Compound; Symmetry; Case; Functional; Result; experiment
2H-aluminum nitride; -; biaxial ε∥ = -0.75%, (0001) plane; GW (G0W0@PBEsol); calculated E_gap 5.9 eV; unstrained AlN (wurtzite, P63mc): band gap = 6.2 eV (300 K, direct)
Mg17La2; P63/mmc, No. 194; biaxial ε∥ = -3%, (11-20) plane; LDA; N(E) within ~0.4 eV of EF 0.393 states/eV per atom; -